Cd substituting for Zn in BaIrZnIn [R3m] (1 in 8) was studied in DFT-PBEsol, where its near-Fermi-level density of states (DOS, window half-width ≈ 0.4 eV) equals 0.588 states/eV per atom.
Ta substituting for Nb in ZrNbTe4 [P-3m1] (1 in 4) was studied in BEEF-vdW, where its near-Fermi-level density of states (DOS, window half-width ≈ 0.4 eV) equals 0.520 states/eV per atom.
Within hybrid DFT (HSE06), a neutral Ge vacancy (site 3 of 3) in La2Pd4Ge3As [P4mm] (30-atom cell) is found to have a near-Fermi-level density of states (DOS, window half-width ≈ 0.4 eV) of 0.428 states/eV per atom.
Within hybrid DFT (HSE06), Bi-site Sb (11-fold site) in a sheet of CuBi (1-in-16 replacement) (remark: doubtful) is found to have a near-Fermi-level density of states (DOS, window half-width ≈ 0.4 eV) of 0.269 states/eV per atom.
Within DFT (r2SCAN), a neutral Sn-on-Rh antisite (10-fold site) in Rh5Sn7 [I4mm] (36-atom cell) is found to have a near-Fermi-level density of states (DOS, window half-width ≈ 0.4 eV) of 0.334 states/eV per atom.
Within hybrid DFT (HSE06), Bi-site Pb in BiInNi₂O₆ [No. 146] (1-in-4 replacement) is found to have a near-Fermi-level density of states (DOS, window half-width ≈ 0.4 eV) of 0.082 states/eV per atom, a spin polarization P close to the Fermi level of 99.89 %, a total spin moment ms of the cell of 15 μB and a max. atomic spin moment ms of 1.745 μB.
GaAl3N2As2 [P3m1] was studied in hybrid DFT (HSE06), where its near-Fermi-level density of states (DOS, window half-width ≈ 0.4 eV) equals 0.069 states/eV per atom.
Pd substituting for Ni (site 3 of 3) in ScNi7 [P-6m2] (1 in 21) was studied in SOGGA, where its near-Fermi-level density of states (DOS, window half-width ≈ 0.4 eV) equals 1.340 states/eV per atom, its spin polarization P close to the Fermi level equals -39.30 %, its total spin moment ms of the cell equals 6.97 μB and its max. atomic spin moment ms equals 0.454 μB.